ZnVSF$_{5}$ [P-1, no. 2] was studied in r²SCAN+U, where its phonon cutoff frequency equals 699 cm^-1, its highest LO phonon frequency at Γ equals 698 cm^-1, its average phonon wavenumber equals 275 cm^-1, its Debye temperature Θ$_{D}$ based on the mean phonon frequency ⟨ω⟩ equals 527 K, its largest phonon band gap equals 6 cm^-1 and its E$_{ZPE}$ equals 51.1 meV per atom. Within r²SCAN+U, Fe$_{11}$O$_{12}$ [P-1, no. 2] is found to have a phonon cutoff frequency of 578 cm^-1, a highest LO phonon frequency at Γ of 570 cm^-1, an average phonon wavenumber of 300 cm^-1, a Debye temperature Θ$_{D}$ based on the mean phonon frequency ⟨ω⟩ of 576 K, a largest phonon band gap of 0 cm^-1 and an E$_{ZPE}$ of 55.8 meV per atom. Within r²SCAN, CASN (CaAlSiN$_{3}$) [P2$_{1}$, no. 4] is found to have a phonon cutoff frequency of 1025 cm^-1, a highest LO phonon frequency at Γ of 1025 cm^-1, an average phonon wavenumber of 494 cm^-1, a Debye temperature Θ$_{D}$ based on the mean phonon frequency ⟨ω⟩ of 948 K, a largest phonon band gap of 45 cm^-1 and an E$_{ZPE}$ of 91.9 meV per atom. orthorhombic yttrium manganite was studied in r²SCAN+U, where its phonon cutoff frequency equals 668 cm^-1, its highest LO phonon frequency at Γ equals 668 cm^-1, its average phonon wavenumber equals 342 cm^-1, its Debye temperature Θ$_{D}$ based on the mean phonon frequency ⟨ω⟩ equals 656 K, its largest phonon band gap equals 0 cm^-1 and its E$_{ZPE}$ equals 63.6 meV per atom. Within r²SCAN+U, CaCrTi(PO$_{4}$)$_{3}$ [R3c, no. 161] is found to have a phonon cutoff frequency of 1256 cm^-1, a highest LO phonon frequency at Γ of 1256 cm^-1, an average phonon wavenumber of 495 cm^-1, a Debye temperature Θ$_{D}$ based on the mean phonon frequency ⟨ω⟩ of 950 K, a largest phonon band gap of 233 cm^-1 and an E$_{ZPE}$ of 92.1 meV per atom. ZrFe$_{6}$Ge$_{6}$ [P6/mmm, no. 191] was studied in r²SCAN (remark: may be too low, without LO-TO splitting), where its phonon cutoff frequency equals 323 cm^-1. Cs$_{2}$LiTlCl$_{6}$ [Fm-3m, no. 225] was studied in r²SCAN+rVV10, where its phonon cutoff frequency equals 288 cm^-1, its highest LO phonon frequency at Γ equals 278 cm^-1, its average phonon wavenumber equals 122 cm^-1, its Debye temperature Θ$_{D}$ based on the mean phonon frequency ⟨ω⟩ equals 234 K, its largest phonon band gap equals 0 cm^-1 and its E$_{ZPE}$ equals 22.7 meV per atom. Within r²SCAN+rVV10, ordered Sn$_{0.125}$Ge$_{0.875}$Te [R3m, no. 160] is found to have a phonon cutoff frequency of 181 cm^-1, an average phonon wavenumber of 102 cm^-1, a Debye temperature Θ$_{D}$ based on the mean phonon frequency ⟨ω⟩ of 196 K, a largest phonon band gap of 0 cm^-1, an E$_{ZPE}$ of 19.0 meV per atom and a specific heat c$_{v}$ at 298 K of 0.237 kJ/(kg K). Within r²SCAN+U, ZnMn$_{2}$SnO$_{6}$ [R3, no. 146] is found to have a phonon cutoff frequency of 633 cm^-1, an average phonon wavenumber of 349 cm^-1, a Debye temperature Θ$_{D}$ based on the mean phonon frequency ⟨ω⟩ of 670 K, a largest phonon band gap of 21 cm^-1, an E$_{ZPE}$ of 64.9 meV per atom and a specific heat c$_{v}$ at 298 K of 0.496 kJ/(kg K). Ag$_{2}$CdSiTe$_{2}$Se$_{2}$ [C2, no. 5] was studied in r²SCAN+rVV10, where its phonon cutoff frequency equals 413 cm^-1, its highest LO phonon frequency at Γ equals 413 cm^-1, its average phonon wavenumber equals 136 cm^-1, its Debye temperature Θ$_{D}$ based on the mean phonon frequency ⟨ω⟩ equals 261 K, its largest phonon band gap equals 147 cm^-1 and its E$_{ZPE}$ equals 25.3 meV per atom. Ca$_{2}$HfZrN$_{4}$ [P2/m, no. 10] was studied in r²SCAN, where its phonon cutoff frequency equals 641 cm^-1, its average phonon wavenumber equals 334 cm^-1, its Debye temperature Θ$_{D}$ based on the mean phonon frequency ⟨ω⟩ equals 642 K, its largest phonon band gap equals 0 cm^-1, its E$_{ZPE}$ equals 62.2 meV per atom and its specific heat c$_{v}$ at 298 K equals 0.389 kJ/(kg K). LaPt [Cmcm, no. 63] was studied in r²SCAN, where its phonon cutoff frequency equals 146 cm^-1, its average phonon wavenumber equals 83 cm^-1, its Debye temperature Θ$_{D}$ based on the mean phonon frequency ⟨ω⟩ equals 160 K, its largest phonon band gap equals 0 cm^-1, its E$_{ZPE}$ equals 15.5 meV per atom and its specific heat c$_{v}$ at 298 K equals 0.147 kJ/(kg K). Within r²SCAN+rVV10, SrY2Se4 [Cmcm] is found to have a phonon cutoff frequency of 255 cm^-1, a highest LO phonon frequency at Γ of 255 cm^-1, an average phonon wavenumber of 132 cm^-1, a Debye temperature Θ$_{D}$ based on the mean phonon frequency ⟨ω⟩ of 254 K, a largest phonon band gap of 0 cm^-1 and an E$_{ZPE}$ of 24.6 meV per atom. Within r²SCAN, strontium peroxide (SrO$_{2}$) [C2/c, no. 15] is found to have a phonon cutoff frequency of 882 cm^-1, an average phonon wavenumber of 290 cm^-1, a Debye temperature Θ$_{D}$ based on the mean phonon frequency ⟨ω⟩ of 557 K, a largest phonon band gap of 466 cm^-1, an E$_{ZPE}$ of 54.0 meV per atom and a specific heat c$_{v}$ at 298 K of 0.521 kJ/(kg K). SrGa$_{4}$S$_{7}$ [Pmn2$_{1}$, no. 31] was studied in r²SCAN, where its phonon cutoff frequency equals 424 cm^-1, its highest LO phonon frequency at Γ equals 424 cm^-1, its average phonon wavenumber equals 215 cm^-1, its Debye temperature Θ$_{D}$ based on the mean phonon frequency ⟨ω⟩ equals 413 K, its largest phonon band gap equals 33 cm^-1 and its E$_{ZPE}$ equals 40.1 meV per atom. Cs3Rb2NpS6 [C2/m] was studied in r²SCAN+rVV10, where its phonon cutoff frequency equals 339 cm^-1.